Calculations on bond cleavage in gaseous AsFBr⁻ yielding AsBr⁻ and a neutral F atom with ωB97M-V//ωB97X-D3(BJ) (remark: not checked against measurements; a ground state's spin is unsure) yield a 0 K dissociation energy of 4.50 eV.
With ωB97M-V//ωB97X-D3(BJ), we obtain for the gas-phase dissociation SnF3Br⁺ → SnF2Br + F⁺ (remark: not checked against measurements) a 0 K dissociation energy of 10.40 eV.
Calculations on the gas-phase dissociation AlCl2(NC4H8)⁺ → AlCl2 + NC4H8⁺ (rearranged) (ligand: pyrrolidino) with ωB97M-V//ωB97X-D3(BJ) (remark: not checked against measurements) yield a 0 K dissociation energy of 1.11 eV.
Calculations on the gas-phase dissociation PO(OMe)2⁻ → P(OMe)2⁻ + O with ωB97M-V//ωB97X-D3(BJ) (remark: not checked against measurements) yield a 0 K dissociation energy of 7.09 eV.
With ωB97M-V//ωB97X-D3(BJ), we obtain for the gas-phase dissociation Ru(CO)2(PH3)⁺ → Ru(CO)2⁺ + PH3 (remark: not checked against measurements; unsure, as CCSD(T) disagrees) a 0 K dissociation energy of 1.98 eV.
With ωB97M-V//ωB97X-D3(BJ), we obtain for the gas-phase dissociation ZnMe(iBu)⁺ → Zn(iBu)⁺ + CH3 (remark: not checked against measurements) a 0 K dissociation energy of 1.53 eV.
With ωB97M-V//ωB97X-D3(BJ), we obtain for SiFClI⁻(g) → SiClI(g) + F⁻(g) (remark: not checked against measurements) a 0 K dissociation energy of 4.31 eV.
Calculations on the gas-phase dissociation AlH(NMe2)⁺ → Al(NMe2) + H⁺ with ωB97M-V//ωB97X-D3(BJ) (remark: not checked against measurements) yield a 0 K dissociation energy of 8.55 eV.
Calculations on the gas-phase dissociation InMe2(AsH3)⁺ → InMe2 + AsH3⁺ with ωB97M-V//ωB97X-D3(BJ) (remark: not checked against measurements) yield a 0 K dissociation energy of 4.58 eV.
Calculations on C₄H₂⁻(g) → CHCCC(g) + H⁻(g) (parent molecule: butadiyne) with ωB97M-V//ωB97X-D3(BJ) (remark: not checked against measurements; the ion is at best metastable) yield a 0 K dissociation energy of 4.41 eV.
With ωB97M-V//ωB97X-D3(BJ), we obtain for the gas-phase dissociation GeMe3(OAc)⁺ → GeMe2(OAc) + CH3⁺ (remark: not checked against measurements) a 0 K dissociation energy of 4.42 eV.
With ωB97M-V//ωB97X-D3(BJ), we obtain for the gas-phase dissociation Ir(C5Me5)(C2H4)2⁻ → Ir(C2H4)2⁻ + C5Me5 (remark: not checked against measurements; more diffuse functions might bind the anion more; the ion is at best metastable; a dipole-bound anion wouldn't show in this basis) a 0 K dissociation energy of 2.41 eV.
Calculations on formation of the SnCl₃⁻ product ion from gas-phase SnCl₃(NSi₂H₆)⁻ by NSi₂H₆ loss with ωB97M-V//ωB97X-D3(BJ) (remark: not checked against measurements) yield a 0 K dissociation energy of 1.52 eV.
Calculations on the gas-phase fragmentation of the rearranged CHF₂CH₂⁺ cation to C₂H₃F⁺ and atomic fluorine (parent molecule: 2,2-difluoroethyl radical) with ωB97M-V//ωB97X-D3(BJ) (remark: not checked against measurements) yield a 0 K dissociation energy of 4.91 eV.
With ωB97M-V//ωB97X-D3(BJ), we obtain for the gas-phase dissociation GeF2(OH)2⁺ → GeF2(OH)⁺ + OH (remark: not checked against measurements) a 0 K dissociation energy of 1.62 eV.
With ωB97M-V//ωB97X-D3(BJ), we obtain for the gas-phase dissociation CH2(SiCl3)2⁻ → SiCl3CH2SiCl2⁻ + Cl (parent molecule: bis(trichlorosilyl)methane) (remark: not checked against measurements) a 0 K dissociation energy of 2.66 eV.